Simulation summary

- Nb4S3Se5 (space group P3m1), +2.4% uniaxial strain along [1-100], other dimensions held: HISS computed bandgap energy 0.00 eV
- Zr2Se (space group P-3m1, no. 164), on the lattice of Zr2S: SevenNet-l3i5 (machine-learned potential) wavenumber of the lowest-lying optical phonon at the Brillouin zone centre (negative if imaginary) 171.5 cm-1
- GaAl3P3As (space group Pmm2, no. 25): r²SCAN0 computed bandgap energy 2.92 eV
- Ca2LaY (space group P4mm, no. 99): PET-OMat-S (machine-learned potential) (remark: without LO-TO splitting) ω_max(Γ) 155 cm-1
- K2MnF2Cl4 (space group I4/mmm, no. 139): WC largest local magnetic moment (spin contribution) 2.750 μB
- HfSi2GeO8 (space group Cmm2, no. 35): DFT-LDA hole conductivity effective mass (directional harmonic mean) 1.663 m_0
- MgCd3S2Se2 (space group R3m): DFT (PBEsol) wavenumber of the lowest-lying optical phonon at the Brillouin zone centre (negative if imaginary) 28.70 cm-1
- AgErTe2 (space group R-3m, no. 166): PBEsol+SOC total magnetic moment per atom 0.63 Bohr magnetons per atom
- Hg2Mg2Se3Te (space group P-4m2, no. 115), -1.6% biaxial strain in the (100) plane: PET-MAD-S 1.6 (machine-learned potential) (remark: without LO-TO splitting) ω_max(Γ) 297 cm-1
- K2NaIrH6 (space group Fm-3m, no. 225): evGW@r²SCAN computed bandgap energy 5.32 eV
- magnesium chromate (space group Cmcm, no. 63): DD-r²SCANH computed bandgap energy 4.58 eV
- zirconium ditelluride (space group R-3m, no. 166), -2.4% uniaxial strain along [11-20]: HSE06+D3(BJ) computed bandgap energy 0.00 eV
- La4Cu2O (space group I4/mmm, no. 139): HSE06 hybrid DFT computed bandgap energy 0.00 eV
- EuAgSF (space group P4/nmm, no. 129): DFT (PBEsol) E_f -2.03 eV/atom
- CsLiSe (space group P4/nmm, no. 129): rev-vdW-DF2 hole conductivity effective mass (directional harmonic mean) 0.968 m_0, Voigt–Reuss–Hill shear modulus 13.19 GPa, Young's modulus E in the Hill approximation 32.92 GPa, elastic tensor component C11 40.96 GPa, elastic tensor component C12 11.27 GPa
- Co2LiSn (space group Fm-3m, no. 225), on the lattice of Co2FeSn: rMS-RPBEl computed bandgap energy 0.00 eV